First-principles data

## reaction Cu(CF3C(O)CC(CF3)O)(cod)* → Cu(cod)* + CF3C(O)CC(CF3)O* on Al/Cu-terminated η2-CuAl(001) (axes b < c < a), cod: 1,5-cyclooctadiene
RPBE//rev-vdW-DF2 results
remark: this method puts whole depositions too far uphill
ΔE_rxn (species adsorbed separately): -0.60 eV

## dissociation of adsorbed Ti(N(CH3)2)2Cl2 into adsorbed Ti(N(CH3)2)Cl2 and adsorbed N(CH3)2 on Si/Ti-terminated Ti5Si3(0001)
optB88-vdW//rev-vdW-DF2 results
remark: this method puts whole depositions too far uphill; the program warned about an electronic state
ΔE_rxn (species adsorbed separately): -0.83 eV